First-principles data

optB86b-vdW predicts that TiNbS4 (C2/m) has an interlayer sliding barrier of 3.70 meV/Å² and a barrier height for layer gliding (at the higher-barrier gap where there are two) of 3.70 meV/Å².

BEEF-vdW, on RPBE's structures gives the (11-21) facet of hexagonal ScFeGe (P-62m) an energy of adsorption Ead of hydrogen at the BEEF-vdW level of -0.86 eV, an energy of adsorption Ead of nitrogen at the BEEF-vdW level of -1.38 eV and a ΔE_H* − ΔE_N* from BEEF-vdW of 0.52 eV.

r²SCAN+rVV10, against HSE06's band edges predicts that a Cd atom occupying an In lattice site in monoclinic AgHg2InS4 (Cm) has an acceptor level above the VBM of 0.07 eV and a min(ET − EV, EC − ET) for the deepest defect level of 0.07 eV.

r²SCAN+rVV10 gives orthorhombic KYHgSe3 (Cmcm) a shear elastic modulus of 16 GPa and a Young's modulus of 41 GPa.

r²SCAN+rVV10 predicts that the (0001) facet of rhombohedral Bi2GeS4 (R-3m) has a CBM depth below vacuum (semi-local functional) of 5.12 eV and a depth of the valence band maximum below the vacuum level in semilocal DFT of 5.95 eV.

r²SCAN predicts that a neutral Th vacancy in rhombohedral Th3Rh7Be2 (R-3m) has a net magnetic moment of the vacancy supercell relative to the pristine supercell of 0.00 μB.

r²SCAN+rVV10 predicts that the (210) surface of Rb3Pd4F12 (Im-3m) has a surface energy σ of 0.61 J m-2.

r²SCAN predicts that hexagonal Sr3Pt (P6322) has a bulk elastic modulus of 21 GPa.

r²SCAN+U predicts that triclinic Sr5La5CuNi4O20 (P1) (remark: the magnetic order is undecided) has a net magnetization of 0.06 μB/atom.

r²SCAN predicts that LaRhIn5 (P4/mmm) has a shear elastic modulus of 42 GPa and a Young's modulus of 105 GPa.

r²SCAN predicts that MgZn2-type ScRu2 has a shear elastic modulus of 54 GPa and a Young's modulus of 148 GPa.

DD-r²SCANH with spin-orbit coupling gives monoclinic CuInW2O8 (C2/c) a difference between the lowest direct and fundamental band gaps (E_dir − Eg) in DD-r2SCANH of 0.04 eV.

r²SCAN gives the (010) facet of orthorhombic Zr3GeO (Cmcm) a surface energy σ of 1.61 J m-2.

a hydrogen-like model (on r²SCAN's band mass) gives an I atom occupying a Te lattice site in tetragonal ordered CdTe0.75Se0.25 (I-42m) (remark: a hydrogen-like estimate) a HSE06 dopant donor ionization energy EC − ED of 0.01 eV and a depth of the deepest CTL from the closest band edge (HSE06 hybrid functional) of 0.01 eV.

r²SCAN predicts that an interstitial Cl atom in hexagonal Ta3SiC2 (P63/mmc) has an effective volume of one added chlorine atom of 19.4 Å³ and a change in total cell magnetisation on addition of one chlorine atom of 0.00 μB.

HSE gives rhombohedral NdH2Br (R-3m) (remark: 4f levels left out) a calculated bandgap of 2.49 eV.